DFT results

With GGA-PBE, we obtain for a sheet of GeBiSbTe4 (+1% uniaxial strain in its plane, at right angles to a shortest lattice vector) a cell parameter a of 4.315 Å, a cell parameter along the b axis of 7.580 Å, an average distance from each atom to its closest neighbor of 3.010 Å, a thickness t measured between outermost atomic centres of 10.95 Å, a shortest Te–neighbor distance in the first coordination shell of 2.977 Å and a longest Te bond length in the first coordination shell of 3.263 Å.
With r²SCAN, we obtain for SrGeTeS6 (P312) a cell parameter a of 6.273 Å, a unit-cell edge length c of 6.586 Å, a mass density of 3.553 g/cc and an average distance from each atom to its closest neighbor of 2.464 Å.
With GGA-PBE, we obtain for Ge2Bi2Te5 (Cm) a cell parameter a of 13.83 Å, a cell parameter along the b axis of 6.197 Å, a unit-cell edge length c of 9.761 Å, a mass density of 6.608 g/cc, an average distance from each atom to its closest neighbor of 2.877 Å and a conventional unit-cell parameter β of 133.8 degrees. Experiment gives Ge2Bi2Te5 (trigonal, P-3m1) a density of 7.17 g/cm³ (293 K, calculated from lattice parameters).
With rev-vdW-DF2, we obtain for GeSb2Te4 (R3m) (-1.5% biaxial strain in the (0001) plane) a cell parameter a of 4.215 Å, a unit-cell edge length c of 41.99 Å, a mass density of 6.373 g/cc, an average distance from each atom to its closest neighbor of 2.976 Å, a shortest Sb–neighbor distance in the first coordination shell of 2.997 Å and a longest Sb bond length in the first coordination shell of 3.194 Å. In the lab, unstrained GeSb2Te4 (stable, layered, R-3m) shows a density of 6.467 g/cm³ (calculated from lattice parameters).
Calculations on CdMn6CrO12 (R-3) with PBE+U yield a cell parameter a of 10.57 Å and a unit-cell edge length c of 6.496 Å.
Calculations on CuSn4 (Ccce) with GGA-PBE yield a cell parameter a of 6.409 Å, a cell parameter along the b axis of 12.05 Å, a unit-cell edge length c of 6.396 Å, a mass density of 7.239 g/cc and an average distance from each atom to its closest neighbor of 2.806 Å.
Calculations on SiO2 (Fddd) (+0.5% strain applied along the [100] axis) with GGA-PBEsol yield a cell parameter a of 4.762 Å, a cell parameter along the b axis of 9.480 Å, a unit-cell edge length c of 14.76 Å, a mass density of 2.396 g/cc, an average distance from each atom to its closest neighbor of 1.617 Å and a shortest O–neighbor distance in the first coordination shell of 1.611 Å. Experimentally, unstrained SiO2 (hexagonal quartz-like) has a density of 2.65 g/cm³.
With GGA-PBE, we obtain for Sm2Mn3Si6 (Amm2) a cell parameter a of 5.547 Å, a cell parameter along the b axis of 5.553 Å and a unit-cell edge length c of 24.85 Å.